O vacancy in the vicinity of the a-InGaZn4O7/a-HfO2 interface, mixed Ga/Hf/Zn coordination (1/1/1), 0.6 Å inside a-InGaZn4O7 from interface 1 by TASK (remark: one site in one model; one charge is only metastable; the glass itself may hold the carrier; a nearby site is lower; a lower state of another sort isn't counted; includes a wider rearrangement of the stack; not converged with the cell's size; a lower structure may be missing; the same calculation in HSE06 missed its lab check) → transition level above valence band of amorphous InGaZn4O7 (+2/+1) 2.42 eV
H interstitial near the amorphous Al2O3/amorphous InGaZn4O7 interface, amorphous InGaZn4O7 layer, 2.2 Å away from interface 1, bonded to 1 oxygen when the charge is +1 and to 2 gallium when it is -1 by HISS (remark: one site in one model; one charge is only metastable; the same calculation in HSE06 missed its lab check) → transition level above valence band of amorphous InGaZn4O7 (+1/0) 6.24 eV